Calculated properties

Sc- and V-codoped o-HfO2 (Pca2₁), Sc at 3.12% and V at 3.12% of the cation sublattice, zero pressure, single Hf30ScVO64 SQS realization, uniform (no nucleation or domain walls) switching through the tetragonal phase by DFT (LDA) (remark: the same calculation in r2SCAN+rVV10 missed its lab check; real films switch at far lower fields) -> intrinsic coercive field from the path's steepest slope (forward) 16.3 MV/cm, intrinsic coercive field from the path's steepest slope (backward) 15.9 MV/cm
(Ca, Hf)-codoped w-AlN with Ca on 8.33% and Hf on 8.33% of cation sites, (0001) film, 0% biaxial strain, Al40Ca4Hf4N48 SQS cell, homogeneous polarization switching via the h-BN-like structure by DFT (LDA) (remark: the same calculation in r2SCAN+rVV10 missed its lab check; real films switch at far lower fields) -> intrinsic coercive field from the path's steepest slope (forward) 29.4 MV/cm, intrinsic coercive field from the path's steepest slope (backward) 28.0 MV/cm